ωB97X-D3(BJ) predicts that the insertion AlF3(g) + SiHCl(g) → Al(SiHClF)F2(g) has a Al-F distance (broken bond, in the product) of 3.34 Å, a Al-F Mayer bond order (broken bond, in the product) of 0.02, a Al-Si distance (new bond in the product) of 2.43 Å, a Al-Si Mayer bond order (new bond in the product) of 0.91, a Si-F distance (new bond in the product) of 1.60 Å and a Si-F Mayer bond order (new bond in the product) of 1.10.

r²SCAN predicts that a Zn atom (neighbours O at 1.86 and 1.94 Å; H at 1.65 Å; nearest metal Ga at 2.68 Å; 1.58 Å from the defect) at an O vacancy holding one H (charge 0; as H on metal; the missing O was bonded to 1 Ga and 3 Zn; nearest metals Zn at 1.6 Å, Ga at 1.9 Å, Zn at 2.3 Å, Zn at 2.3 Å and Ga at 3.2 Å) in amorphous gallium-zinc oxide (1:5 Ga:Zn) (remark: a learned potential made the glass; it may ionize in a larger cell; this form is never the stable one in HSE06) has a net s spin on the atom (in its PAW sphere) of -0.008 electrons, a net p spin on the atom (in its PAW sphere) of 0.006 electrons and a net d spin on the atom (in its PAW sphere) of 0.036 electrons.

r²SCAN+rVV10 predicts that the band of the umbrella of CH3 bonded to N (mixed with the antisymmetric deformation of CH3 bonded to Si; 2 modes per cell) at the reacting site after the step SiMe3(NMe2) → SiMe3* + NMe2* on Rh(111) (clean) (1.0 nm² cell) (remark: the product may have lower forms) has a share of the named motion in the band of 63 %.

r²SCAN gives a Ga atom (bonded to 4 O; to 5 O without the defect; 3.77 Å from the defect) at two interstitial H from a split H2 (charge 0; as one H on metal and a hydroxyl; the metals nearest to either H are Zn at 1.7 Å, Zn at 2.0 Å, In at 2.5 Å, In at 2.6 Å and In at 2.6 Å) in amorphous phase of In-Ga-Zn-O with 5:1:3 cation stoichiometry (remark: not checked against measurements; a learned potential made the glass; with the core hole its sign may differ) an initial-state Ga 1s binding-energy shift (relative to its element's mean in the defect-free film) of 0.00 eV and an initial-state Ga 1s binding-energy shift (relative to the same atom without the defect) of 0.09 eV.

ωB97M-V/SMD//B3LYP-D4 gives the aqueous cleavage of the Si-Si bond of SiH(OH)-Si on an edge of a ten-atom cage cut from silicon and capped with H, as on a (100) face (a cluster model of silicon) by acid hydrolysis with H3O⁺ (3 further explicit waters, etchant at 1 mol/L, direct path with no adduct) (remark: this method missed its lab check; probably too high, as the hydronium must stay beside the bond) an electronic energy of the reactant complex relative to the separated reactants of -37.9 kJ/mol, an electronic energy of the first transition state relative to the separated reactants (Si-O forms, Si-Si breaks and H transfer) of 59.1 kJ/mol, an electronic energy of the intermediate relative to the separated reactants (with the bond broken and a new group on the center) of 55.1 kJ/mol, an electronic energy of the second transition state relative to the separated reactants (2 H transfers) of 64.3 kJ/mol and an electronic energy of the product complex relative to the separated reactants of -93.3 kJ/mol.

HISS gives an O vacancy near the interface of nitrided SiO2 on 4H-SiC(11-20) (2.6 Å into the amorphous SiO2 from interface 1, at a site bonded to 2 Si, Fermi level at the VBM of 4H-SiC, against O2 molecules) (remark: one site in one model; its rebonding leaves an atom further out short of a bond; not converged with the cell's size; not checked against measurements) a formation energy (charge +2) of 5.65 eV.

PBEsol ΔSCF on r²SCAN+rVV10 geometries gives a surface O atom (bonded to 2 Ga, and to Ga of the adsorbate; 1.8 Å below the adsorbate-free surface's top heavy atom) beside the adsorbed product of the step O-GaMe2* + N2O → O-GaMe(OMe)* + N2 (earlier: GaMe3 binds at O-H and loses Me as CH4) on hydroxylated β-Ga2O3(010), with 5.8 terminal OH and 5.8 bridging OH per nm² (coverage 0.73 per nm²) (remark: its lab check passed, but had no case like this; the product may have lower forms) a core-level O 1s binding energy (from the vacuum level of the adsorbate-free surface, calibrated to one measured line) of 536.26 eV and a core-level O 1s binding-energy shift (relative to the substrate's own line) of 0.49 eV.

RPBE on r²SCAN+rVV10 geometries predicts that Ta on free-standing pristine 1L h-BN under +6% biaxial strain (tensile) (remark: not checked against measurements; assumes that the spin changes freely) has a barrier to pass through the sheet from where it lands of 2.35 eV.